Computed values

clean NiSi(010) surface (indexed in Pnma with b as the shortest axis), surface Ni atom (bonded to 4 Si, and to Cl of the adsorbate; 0.2 Å above the adsorbate-free surface's top heavy atom) beside intact adsorbed SnCl4, coverage 0.89 × 10¹⁴ cm⁻² by r2SCAN ΔSCF on r2SCAN+rVV10 geometries (remark: its lab check passed, but had no case like this; the thin slab distorts; the surface is metastable, as it has a lower form; partly dissociated, with a bond stretched by over 18%; at best metastable, as a reacted form is lower) => Ni 2p3/2 core-level shift with respect to the substrate line -0.82 eV, initial-state contribution to the Ni 2p3/2 core-level shift relative to the substrate peak -0.80 eV, ΔBE_final(Ni 2p3/2) vs. substrate peak -0.02 eV